Calculated properties

## ordered Hf0.5Zr0.5O2 (Pc), silicon–hydrogen defect pair (Si_Hf–H_i), chemically ordered alloy, most stable configuration at every charge state
HSE06 hybrid DFT results
remark: not checked against measurements
relaxation volume at charge -1, Fermi level at the top of the valence band: 7.6 Å³
relaxation volume for q = -1, EF at the CBM: 5.8 Å³
change in formation energy per unit tensile biaxial strain in the (001) plane for charge state -1 with the Fermi level at the valence band maximum: -166 meV/%
strain sensitivity of the charged-state formation energy at the VBM, q = -1, uniaxial tensile stress along [100], signed per unit tensile strain: -31 meV/%

## ferroelectric orthorhombic hafnia, magnesium–vacancy defect pair (Mg_Hf–V_O), ground-state structure at each charge state q
DD-r2SCAN results
remark: not checked against measurements
relaxation volume ΔV_rel of the 0 charge state: 0.2 Å³
slope of the defect formation energy versus biaxial strain in the (001) plane (tensile positive) for charge state 0: 67 meV/%
formation energy change per unit tensile strain under [100] uniaxial stress, defect charge 0: 36 meV/%

## aluminum arsenide (AlAs), substitutional cobalt impurity at the aluminum site (Co_Al), ground-state structure at each charge state q
r2SCAN meta-GGA results
remark: not checked against measurements
relaxation volume ΔV_rel of the 0 charge state: -4.7 Å³
slope of the defect formation energy versus biaxial strain in the (001) plane (tensile positive) for charge state 0: 23 meV/%
rate of change of the formation energy with uniaxial-stress tensile strain along [110], q = 0, lowest value over orientations: 11 meV/%
dE_f/dε for uniaxial stress ∥ [110] (ε > 0 in tension, q = 0, max. over orientations): 11 meV/%

## quartz-type germania, chlorine–vacancy defect pair (Cl_O–V_O), lowest-energy structure on the migration pathway
HSE06 hybrid DFT results
remark: a rival form or path lies close; not checked against measurements
relaxation volume at charge +1, Fermi level at the top of the valence band: -1.9 Å³
relaxation volume for q = +1, EF at the CBM: 7.1 Å³

## AlHf (Cmcm), hafnium self-interstitial (Hf_i), non-split, open-site interstitial, lowest E_f of those found
r2SCAN meta-GGA results
relaxation volume V_rel calculated with a supercell of 96 lattice sites: 24.6 Å³

## alpha-quartz silicon dioxide, boron–hydrogen defect pair (B_Si–H_i), ground-state structure at each charge state q
r2SCAN meta-GGA results
remark: not checked against measurements
relaxation volume ΔV_rel of the 0 charge state: -4.7 Å³
slope of the defect formation energy versus biaxial strain in the (001) plane (tensile positive) for charge state 0: 20 meV/%
rate of change of the formation energy with uniaxial-stress tensile strain along [100], q = 0, lowest value over orientations: -11 meV/%
dE_f/dε for uniaxial stress ∥ [100] (ε > 0 in tension, q = 0, max. over orientations): 37 meV/%

## B2 nickel monoaluminide, substitutional silver impurity at the nickel site (Ag_Ni)
RPBE results
remark: not checked against measurements
relaxation volume: 8.7 Å³
formation energy sensitivity to equibiaxial tensile strain in the (001) plane, ∂E_form/∂ε: -56 meV/%
strain coefficient of the formation energy for uniaxial stress along [100], tension positive: -17 meV/%

## anatase titania (I41/amd), substitutional vanadium impurity at the titanium site, ground-state structure at each charge state q
DD-r2SCAN results
remark: not checked against measurements
relaxation volume ΔV_rel of the 0 charge state: -1.1 Å³

## nickel monosilicide (NiSi) (Pnma), S at a vacancy trap on the Si sublattice, S coordination: 6 Ni + 2 Si
r2SCAN meta-GGA results
remark: rough, from a coarse k-mesh
relaxation volume: 2.1 Å³

## hexagonal lanthana, substitutional titanium impurity at the lanthanum site (Ti_La), ground-state structure at each charge state q
r2SCAN meta-GGA results
remark: not checked against measurements
relaxation volume ΔV_rel of the 0 charge state: -4.1 Å³

## θ-copper dialuminide, substitutional platinum impurity at the copper site (Pt_Cu)
r2SCAN meta-GGA results
remark: not checked against measurements
relaxation volume: 5.7 Å³
formation energy sensitivity to equibiaxial tensile strain in the (001) plane, ∂E_form/∂ε: -36 meV/%
strain coefficient of the formation energy for uniaxial stress along [100], tension positive: -11 meV/%

## Al2Ti (Cmmm), Al on Ti's site, with the a axis shorter than b
r2SCAN meta-GGA results
relaxation volume V_rel calculated with a supercell of 96 lattice sites: 0.8 Å³
Bader charge on the Al antisite: 0.05 e

## IGZO (InGaZnO4) (P2/m), nitrogen–silicon defect pair (N_O–Si_Ga), cation-ordered phase, lowest-total-energy configuration at each defect charge
HSE06 hybrid DFT results
remark: not checked against measurements
relaxation volume at charge +1, Fermi level at the top of the valence band: 0.2 Å³
relaxation volume for q = +1, EF at the CBM: 3.8 Å³

## 4H-silicon carbide, boron–boron defect pair (B_C–B_C), ground-state structure at each charge state q
r2SCAN meta-GGA results
remark: not checked against measurements
relaxation volume ΔV_rel of the 0 charge state: 9.0 Å³
slope of the defect formation energy versus biaxial strain in the (001) plane (tensile positive) for charge state 0: -132 meV/%
rate of change of the formation energy with uniaxial-stress tensile strain along [100], q = 0, lowest value over orientations: -131 meV/%
dE_f/dε for uniaxial stress ∥ [100] (ε > 0 in tension, q = 0, max. over orientations): 104 meV/%

## gallium(III) nitride (GaN), phosphorus–phosphorus defect pair (P_N–P_N), ground-state structure at each charge state q
DD-r2SCAN results
remark: not checked against measurements
relaxation volume ΔV_rel of the 0 charge state: 28.4 Å³
slope of the defect formation energy versus biaxial strain in the (001) plane (tensile positive) for charge state 0: -527 meV/%
rate of change of the formation energy with uniaxial-stress tensile strain along [100], q = 0, lowest value over orientations: -181 meV/%
dE_f/dε for uniaxial stress ∥ [100] (ε > 0 in tension, q = 0, max. over orientations): -170 meV/%

## CuAu-type In0.5Ga0.5As, arsenic-on-gallium antisite defect (As_Ga), chemically ordered alloy, most stable configuration at every charge state
DD-r2SCAN results
remark: not checked against measurements
relaxation volume ΔV_rel of the 0 charge state: 12.2 Å³
slope of the defect formation energy versus biaxial strain in the (001) plane (tensile positive) for charge state 0: -72 meV/%
slope of the formation energy with tensile strain under uniaxial stress along [100] of the tetragonal cell, charge 0: -36 meV/%

## HfSiO4 (I41/amd), Zn on Hf's site, in its lowest form at each charge
DD-r2SCAN results
remark: not checked against measurements
relaxation volume at charge -2, Fermi level at the top of the valence band: 2.1 Å³
relaxation volume for q = -2, EF at the CBM: -5.6 Å³
change in formation energy per unit tensile biaxial strain in the (001) plane for charge state -2 with the Fermi level at the valence band maximum: 28 meV/%
strain sensitivity of the charged-state formation energy at the VBM, q = -2, uniaxial tensile stress along [100], signed per unit tensile strain: 13 meV/%

## beta-silicon nitride, silicon–hydrogen defect pair (Si_N–H_i), ground-state structure at each charge state q
HSE06 hybrid DFT results
remark: not checked against measurements
relaxation volume ΔV_rel of the 0 charge state: 15.2 Å³
slope of the defect formation energy versus biaxial strain in the (001) plane (tensile positive) for charge state 0: -342 meV/%
rate of change of the formation energy with uniaxial-stress tensile strain along [100], q = 0, lowest value over orientations: -211 meV/%
dE_f/dε for uniaxial stress ∥ [100] (ε > 0 in tension, q = 0, max. over orientations): 34 meV/%

## sapphire (aluminum oxide), nitrogen–copper defect pair (N_O–Cu_i), ground-state structure at each charge state q
HSE06 hybrid DFT results
remark: not checked against measurements
relaxation volume at charge +1, Fermi level at the top of the valence band: 12.0 Å³
relaxation volume for q = +1, EF at the CBM: 20.2 Å³

## germanium (Ge), vacancy–oxygen defect pair (V_Ge–O_i), ground-state structure at each charge state q
r2SCAN meta-GGA results
relaxation volume ΔV_rel of the 0 charge state: -12.6 Å³
biaxial strain coefficient of the defect formation energy ((001) plane, tensile positive), lowest value over all orientations, charge state 0: -7 meV/%
biaxial strain coefficient of the defect formation energy ((001) plane, tensile positive), highest value over all orientations, charge state 0: 235 meV/%
rate of change of the formation energy with uniaxial-stress tensile strain along [110], q = 0, lowest value over orientations: -3 meV/%
dE_f/dε for uniaxial stress ∥ [110] (ε > 0 in tension, q = 0, max. over orientations): 116 meV/%

## iridium (Ir), substitutional hafnium impurity (Hf_Ir)
DFT (PBEsol) results
remark: this method missed its lab check
relaxation volume: 4.4 Å³
formation energy sensitivity to equibiaxial tensile strain in the (111) plane, ∂E_form/∂ε: -160 meV/%
strain coefficient of the formation energy for uniaxial stress along [100], tension positive: -46 meV/%

## gallium(III) arsenide (GaAs), yttrium–vacancy defect pair (Y_Ga–V_Ga), lowest-energy structure on the migration pathway
r2SCAN meta-GGA results
remark: an unsure charge correction; this method missed its lab check
relaxation volume at charge -3, Fermi level at the top of the valence band: 2.1 Å³
relaxation volume for q = -3, EF at the CBM: -51.1 Å³

## Cu (Fm-3m), Ca on Cu's site
r2SCAN meta-GGA results
relaxation volume V_rel calculated with a supercell of 216 lattice sites: 15.1 Å³
distance from the point-defect atom to the closest copper atom: 2.67 Å
Bader charge of the Ca defect atom: 1.20 e

## L12 scandium trialuminide, substitutional nickel impurity at the scandium site (Ni_Sc)
r2SCAN meta-GGA results
remark: not checked against measurements
relaxation volume: -5.0 Å³
(dE_f/dε_∥)_min over orientations, (001) biaxial strain, tension positive: 23 meV/%
largest (most positive or least negative) strain derivative of the formation energy among defect orientations, (001) biaxial tension: 95 meV/%
dE_f/dε for uniaxial stress ∥ [100] (ε > 0 in tension, min. over orientations): -20 meV/%
strain derivative of the defect formation energy for uniaxial stress along [100] (tensile strain positive), maximum over defect orientations: 39 meV/%

## diamond cubic Si (Fd-3m), vacancy of Si next to interstitial F, in its lowest form at each charge
HSE06 hybrid DFT results
remark: the spin is unsure
relaxation volume at charge -1, Fermi level at the top of the valence band: -1.2 Å³
relaxation volume for q = -1, EF at the CBM: 1.6 Å³
change in formation energy per unit tensile biaxial strain in the (001) plane for charge state -1 with the Fermi level at the valence band maximum: 9 meV/%
dE_f/dε for uniaxial stress ∥ [110] (ε > 0 in tension, q = -1, EF = E_VBM, min. over orientations): -32 meV/%
max ∂E_form/∂ε for [110] uniaxial stress, tension positive, maximum taken over orientations, charge state q = -1, εF = VBM: 41 meV/%

## HfSi2 (Cmcm), Hf on Si's site, the 4c Si site whose nearest neighbor is Si at 2.58 Å
r2SCAN meta-GGA results
relaxation volume V_rel calculated with a supercell of 216 lattice sites: 11.6 Å³
distance from the point-defect atom to the closest silicon atom: 2.68 Å
off-center displacement of the Hf defect atom: 0.11 Å
Bader charge of the Hf defect atom: 1.15 e

## alpha-titanium (P63/mmc), substitutional iron impurity (Fe_Ti)
DFT (PBEsol) results
remark: this method missed its lab check
relaxation volume: -6.9 Å³
formation energy sensitivity to equibiaxial tensile strain in the (001) plane, ∂E_form/∂ε: 22 meV/%
dE_f/dε for uniaxial stress ∥ [100] (ε > 0 in tension, min. over orientations): -31 meV/%
strain derivative of the defect formation energy for uniaxial stress along [100] (tensile strain positive), maximum over defect orientations: 25 meV/%

## cubic scandia, fluorine–hydrogen defect pair (F_O–H_i), ground-state structure at each charge state q
r2SCAN meta-GGA results
remark: not checked against measurements
relaxation volume ΔV_rel of the 0 charge state: 4.1 Å³
biaxial strain coefficient of the defect formation energy ((001) plane, tensile positive), lowest value over all orientations, charge state 0: -59 meV/%
biaxial strain coefficient of the defect formation energy ((001) plane, tensile positive), highest value over all orientations, charge state 0: -44 meV/%
rate of change of the formation energy with uniaxial-stress tensile strain along [110], q = 0, lowest value over orientations: -35 meV/%
dE_f/dε for uniaxial stress ∥ [110] (ε > 0 in tension, q = 0, max. over orientations): -5 meV/%

## Rh (Fm-3m), interstitial C, in the lowest form on its migration path
DFT (PBEsol) results
remark: this method missed its lab check
relaxation volume: 7.9 Å³

## Pt2Al3 (P-3m1), Pt on Al's site, site of multiplicity 2 and symmetry 3m.
r2SCAN meta-GGA results
relaxation volume V_rel calculated with a supercell of 135 lattice sites: 2.8 Å³
Bader charge on the Pt antisite: -1.13 e

## indium(III) phosphide (InP), substitutional copper impurity at the indium site (Cu_In), ground-state structure at each charge state q
DD-r2SCAN results
relaxation volume ΔV_rel of the 0 charge state: -17.4 Å³
slope of the defect formation energy versus biaxial strain in the (001) plane (tensile positive) for charge state 0: 70 meV/%
rate of change of the formation energy with uniaxial-stress tensile strain along [110], q = 0, lowest value over orientations: 15 meV/%
dE_f/dε for uniaxial stress ∥ [110] (ε > 0 in tension, q = 0, max. over orientations): 54 meV/%

## Al3Ru2 (I4/mmm), O_i migration, at the highest-energy saddle point for 3D diffusion, O coordinated by 3 Al and 2 Ru
r2SCAN meta-GGA results
remark: rough, from a coarse k-mesh
relaxation volume: 12.4 Å³